DFT results

| Crystal | Method | Remark | Result |
|---|---|---|---|
| interface of In₀.₃₇₅Ga₀.₆₂₅As with In₀.₁₈₇₅Ga₀.₈₁₂₅As₀.₂₅P₀.₇₅, (001) orientation, at the in-plane lattice constant of In₀.₁₂₅Al₀.₈₇₅As | HSE06 + spin-orbit coupling | - | electron barrier from the first layer into the second 0.554 eV; hole barrier from the first layer into the second 0.287 eV; theoretical first layer's gap 0.788 eV; theoretical second layer's gap 1.63 eV |
| interface of CdS₀.₅₆₂₅Te₀.₄₃₇₅ with Zn₀.₅Cd₀.₅Se, (001) orientation, at the in-plane lattice constant of ZnTe | HSE06 + spin-orbit coupling | - | electron barrier from the first layer into the second 0.0220 eV; hole barrier from the first layer into the second 0.243 eV; theoretical first layer's gap 1.29 eV; theoretical second layer's gap 1.56 eV |
| interface of In₀.₅₆₂₅Ga₀.₄₃₇₅As with Al₀.₀₆₂₅Ga₀.₉₃₇₅As₀.₂₅Sb₀.₇₅, (001) orientation, at the in-plane lattice constant of InP | HSE06 + spin-orbit coupling | - | electron barrier from the first layer into the second 0.692 eV; hole barrier from the first layer into the second -0.594 eV; theoretical first layer's gap 0.601 eV; theoretical second layer's gap 0.699 eV |
| interface of In₀.₃₁₂₅Ga₀.₆₈₇₅As₀.₁₂₅Sb₀.₈₇₅ with AlAs₀.₂₅Sb₀.₇₅, (001) orientation, at the in-plane lattice constant of GaSb | HSE06 + spin-orbit coupling | - | electron barrier from the first layer into the second 0.519 eV; hole barrier from the first layer into the second 0.528 eV; theoretical first layer's gap 0.333 eV; theoretical second layer's gap 1.38 eV |
| interface of In₀.₅Al₀.₁₂₅Ga₀.₃₇₅As with In₀.₄₃₇₅Al₀.₅₆₂₅As₀.₈₇₅Sb₀.₁₂₅, (001) orientation, at the in-plane lattice constant of InP | HSE06 + spin-orbit coupling | - | electron barrier from the first layer into the second 0.481 eV; hole barrier from the first layer into the second 0.0224 eV; theoretical first layer's gap 0.825 eV; theoretical second layer's gap 1.33 eV |
| interface of Al₀.₃₇₅Ga₀.₆₂₅P₀.₅Sb₀.₅ with AlAs₀.₃₁₂₅P₀.₆₂₅Sb₀.₀₆₂₅, (001) orientation, at the in-plane lattice constant of GaAs | HSE06 + spin-orbit coupling | - | electron barrier from the first layer into the second -0.431 eV; hole barrier from the first layer into the second 0.822 eV; theoretical first layer's gap 1.31 eV; theoretical second layer's gap 1.70 eV |
| interface of Al₀.₁₈₇₅Ga₀.₈₁₂₅N with AlN, (0001) orientation, at the in-plane lattice constant of Al₀.₅₆₂₅Ga₀.₄₃₇₅N | HSE06 + spin-orbit coupling | - | electron barrier from the first layer into the second 1.17 eV; theoretical first layer's gap 3.66 eV; theoretical second layer's gap 5.39 eV |
| β-Al0.25In0.25Ga1.5O3/β-Al1.5Ga0.5O3 on β-Al0.25Ga1.75O3(010) | a dielectric-dependent hybrid + spin-orbit coupling | - | electron barrier from the first layer into the second 1.52 eV; theoretical first layer's gap 5.04 eV; theoretical second layer's gap 6.71 eV |
| interface of In₀.₅₆₂₅Al₀.₀₆₂₅Ga₀.₃₇₅As with In₀.₅Ga₀.₅As, (001) orientation, at the in-plane lattice constant of InP | HSE06 + spin-orbit coupling | - | electron barrier from the first layer into the second -0.0153 eV; hole barrier from the first layer into the second -0.0241 eV; theoretical first layer's gap 0.691 eV; theoretical second layer's gap 0.652 eV |
| Zn0.1875Cd0.8125Se/Hg0.1875Cd0.5Mg0.3125S0.5Se0.5 on InP(001) | HSE06 + spin-orbit coupling | - | electron barrier from the first layer into the second 0.0439 eV; hole barrier from the first layer into the second 0.358 eV; theoretical first layer's gap 1.46 eV; theoretical second layer's gap 1.86 eV |
| interface of BaZrO₃ with BaSnO₃, (001) orientation, at the in-plane lattice constant of BaZrO₃ | a dielectric-dependent hybrid + spin-orbit coupling | this method failed a lab check: barrier for electrons | electron barrier from the first layer into the second -2.61 eV |
| interface of Zn₀.₆₈₇₅Cd₀.₃₁₂₅Se with Zn₀.₅₆₂₅Mg₀.₄₃₇₅Se, (001) orientation, at the in-plane lattice constant of Zn₀.₇₅Cd₀.₂₅Se | HSE06 + spin-orbit coupling | - | electron barrier from the first layer into the second 0.444 eV; hole barrier from the first layer into the second 0.415 eV; theoretical first layer's gap 1.91 eV; theoretical second layer's gap 2.77 eV |
| interface of In₀.₁₈₇₅Ga₀.₈₁₂₅As₀.₆₈₇₅Sb₀.₃₁₂₅ with In₀.₁₈₇₅Al₀.₈₁₂₅As₀.₆₈₇₅Sb₀.₃₁₂₅, (001) orientation, at the in-plane lattice constant of InP | HSE06 + spin-orbit coupling | - | electron barrier from the first layer into the second 0.699 eV; hole barrier from the first layer into the second 0.354 eV; theoretical first layer's gap 0.569 eV; theoretical second layer's gap 1.62 eV |
| interface of Si₀.₁₂₅Ge₀.₈₇₅ with Si₀.₆₂₅Ge₀.₃₁₂₅Sn₀.₀₆₂₅, (001) orientation, at the in-plane lattice constant of Si₀.₃₇₅Ge₀.₆₂₅ | HSE06 + spin-orbit coupling | - | electron barrier from the first layer into the second -0.313 eV; hole barrier from the first layer into the second 0.369 eV; theoretical first layer's gap 0.834 eV; theoretical second layer's gap 0.890 eV |
| interface of Si₀.₈₇₅Sn₀.₁₂₅ with Si₀.₉₆₈₇₅Ge₀.₀₃₁₂₅, (001) orientation, at the in-plane lattice constant of Si | HSE06 + spin-orbit coupling | - | electron barrier from the first layer into the second 0.0405 eV; hole barrier from the first layer into the second 0.457 eV; theoretical first layer's gap 0.600 eV; theoretical second layer's gap 1.10 eV |
| interface of Ge with Si₀.₇₅Ge₀.₂₅, (001) orientation, at the in-plane lattice constant of Si₀.₂₅Ge₀.₇₅ | HSE06 + spin-orbit coupling | - | electron barrier from the first layer into the second -0.531 eV; hole barrier from the first layer into the second 0.531 eV; theoretical first layer's gap 0.704 eV; theoretical second layer's gap 0.704 eV |